Computed values

When CoNiSi4 (P4/mmm) is calculated with DFT (PBE), the DOS within ~0.2 eV of E_F is 0.202 states/eV per atom. When CoPd2NiGe4 (Pm) (at 6 GPa) is calculated with r2SCAN meta-GGA, the DOS within ~0.2 eV of E_F is 0.273 states/eV per atom. When ordered Cd₀.₅Zn₀.₅S (P4̄m2) ((001) plane strained biaxially by +2.25%, remaining dimensions unchanged) is calculated with Stillinger-Weber (force field), the strain-induced change in total energy is 11.74 meV/atom and the mean in-plane stress σ_∥ (positive = tensile) is 3.589 GPa. When BaZnSbF (P4/nmm) is calculated with revPBE, the calculated bandgap is 0.00 eV. When a sheet of InSbSeTe₂ (isotropic in-plane strain of +6%) is calculated with r2SCAN meta-GGA (remark: without LO-TO splitting), the highest optical phonon frequency at Γ is 153 cm⁻¹. When LiRh₃ (Imm2) (under biaxial strain of +0.8% in the (100) plane) is calculated with PET-MAD-S 1.6 (machine-learned potential), the V/N is 13.4 Å3/atom. When NbMoSe₂S₂ (P6̄m2) is calculated with GFN1-xTB (tight binding), the bulk modulus K is 48 GPa. We ran DFT (PBE) on CrMoN₂ (P3̄m1) (cell parameters taken from WMoN₂) and found that its ⟨d_NN⟩ is 2.160 Å and its average Cr-site bond length (6 nearest neighbors) is 2.130 Å. When Li₂In₂SSe₃ (C2) is calculated with MACE-MPA-0 (machine-learned potential), the formation energy is -0.90 eV atom⁻¹. We ran DFT (PBEsol) on ordered Ge₀.₂₅Si₀.₇₅O₂ (C2/m) (under biaxial strain of -0.5% in the (001) plane) and found that its V/N is 8.2 Å3/atom. When CsRbNaScF₆ (P4/nmm) is calculated with rev-vdW-DF2, the G_Hill is 25.44 GPa, the E_VRH is 62.87 GPa, the ΔE vs. F4̄3m order is -4.112 meV/atom, the Poisson's ratio (Voigt–Reuss–Hill average) is 0.235, the longitudinal acoustic velocity (polycrystalline average) is 4.324 km/s and the polycrystalline shear wave velocity is 2.543 km/s. We ran PET-OMat-S (machine-learned potential) on AuCuSn2 (Pmma) and found that its lowest zone-center optical phonon frequency (negative if imaginary) is 31.81 cm⁻¹. We ran PW91 on Co2Ge (Pnma) and found that its magnetic moment is 0.45 Bohr magnetons per atom. When Zr2TiSnS8 (C2/c) is calculated with HSE06 hybrid DFT, the calculated bandgap is 0.81 eV. We ran DFT (PBEsol) on CuO (Fm-3m) (at 12 GPa) and found that its N(E_F) is 0.667 states/eV per atom and its average Fermi velocity is 4.981 10⁵ m/s. We ran PBE+U on LiMnZr₂F₁₁ (C2/m) and found that its magnetic moment is 0.33 Bohr magnetons per atom. When In2AlGaO6 (R3) (-3% biaxial strain in the (0001) plane) is calculated with PBE0@PBE, the calculated lowest direct bandgap is 4.500 eV. When CdZnF4 (Cmmm) (-3% uniaxial strain along [100]) is calculated with AM05, the strain-induced change in total energy is 4.242 meV/atom and the uniaxial stress (tension positive) is -3.393 GPa. We ran r2SCAN meta-GGA on 2H-Si₀.₅Ge₀.₅ and found that its calculated lowest direct bandgap is 0.779 eV. When fluorite hafnia is calculated with DFT (PBEsol), the orientationally averaged effective hole mass (harmonic average) is 0.710 mₑ. We ran DFT (PBEsol) on Re2AuGa (P4/mmm) and found that its length of lattice vector a is 3.009 Å, its c lattice constant is 6.577 Å, its mass density is 17.82 g/cc and its ⟨d_NN⟩ is 2.643 Å. When 8H-zinc sulphide is calculated with PBE+D3, the calculated bandgap is 1.99 eV. Experiment gives it a band gap of 3.83 eV (8H). When Na₂Ca₃Te₄ (P4̄3m) is calculated with PET-OMAD-S (machine-learned potential), the bulk modulus K is 18 GPa. We ran DFT (PBE) on FeTi₂CSn (P4/mmm) (remark: not the ground state) and found that its mass density is 6.616 g/cc, its ⟨d_NN⟩ is 2.209 Å, its length of lattice vector a is 4.267 Å, its c lattice constant is 3.892 Å and its average Ti-site bond length (2 nearest neighbors) is 2.133 Å. When KLaZr2O6 (Fm-3m) is calculated with MACE-MPA-0 (machine-learned potential), the bulk modulus K is 164 GPa. When Ti₄NbN₅ (R3̄m) ([0001] axis strained uniaxially by -1.5%) is calculated with SevenNet-0 (machine-learned potential), the strain-induced change in total energy is 1.326 meV/atom and the uniaxial stress (tension positive) is -2.866 GPa. We ran DFT (PBE) on TiCo (Pm3̄m) (remark: doubtful) and found that its V/N is 13.1 Å3/atom. We ran PET-OMAD-S (machine-learned potential) on TaNbSb2 (Imm2) (+0.8% biaxial strain in the (100) plane) and found that its V/N is 20.9 Å3/atom. We ran DFT (PBEsol) on YRu₂Si₂ (I4/mmm) and found that its out-of-plane (c-axis) ρλ product is 9.315 10⁻¹⁶ Ω m². When beta-silicon nitride (P6₃/m) is calculated with PBE+D3(BJ), the orientationally averaged effective hole mass (harmonic average) is 1.008 mₑ. We ran DFT-LDA on ordered Zr₀.₅Hf₀.₅O₂ (P2₁) and found that its average Hf-site bond length (7 nearest neighbors) is 2.118 Å. When Cu₂InGaO₄ (P6̄m2) ([0001] axis strained by +1.5%, remaining dimensions unchanged) is calculated with DFT (PBE) (remark: without LO-TO splitting), the highest optical phonon frequency at Γ is 661 cm⁻¹.